First-principles data

When Ti3Nb3Au2 in R32, #155 is calculated with DFT (r2SCAN), the bulk modulus is 175 GPa.

When La2Mg3Al in R-3m is calculated with DFT (r2SCAN) (remark: metallic, and in good metals electrons carry most of the heat), the B/G is 1.62, the longitudinal wave velocity is 4.51 km s⁻¹, the transverse elastic wave velocity vt is 2.62 km s⁻¹, the average acoustic velocity is 2.91 km s⁻¹, the Debye characteristic temperature is 291 K and the lower limit of lattice thermal conductivity is 0.61 W/m-K.

When Mg2Cu3Ga4 in Fmmm, #69 is calculated with DFT (r2SCAN), the closest Cu–Cu contact distance is 2.49 Å, the shortest Cu–Ga bond length is 2.49 Å and the shortest Mg–Ga bond length is 2.89 Å.

When lanthanum dialuminide in Imma, #74 is calculated with DFT (r2SCAN), the magnetic moment on the lanthanum atom is 0.21 μ_B.